Within PBE+D3, rock-salt strontium sulfide (at 1.5 GPa) is found to have a hole mass (harmonic mean over directions) of 0.504 m_e.